TM gives ordered Mg0.25Hg0.75Se (P-43m) an alloy formation enthalpy from the F-43m parent compounds MgSe and HgSe of 9.521 meV/atom.